When a surface Ru atom (bonded to 6 Al and 4 Ru, and to N of the adsorbate; 0.2 Å above the adsorbate-free surface's top heavy atom) beside intact adsorbed HNMe2 on clean RuAl(110) surface (adsorbed at a surface density of 1.00 × 10¹⁴ per cm²) is calculated with PBEsol ΔSCF on r2SCAN+rVV10 geometries (remark: its lab check passed, but had no case like this), the Ru 3d5/2 binding energy shift relative to the substrate peak is 0.22 eV.